Simulation summary

hcp Ru(0001) (bottom) / OsAl(110) in the CsCl structure (top), stacking listed from the bottom, 10:5 coincidence supercell, up to 2.4% strain, close-packed rows aligned
functional: DFT-PBEsol
remark: the same calculation in r2SCAN missed its lab check; an idealized interface
work of adhesion (between the lower Ru and the upper OsAl): 5.16 J/m²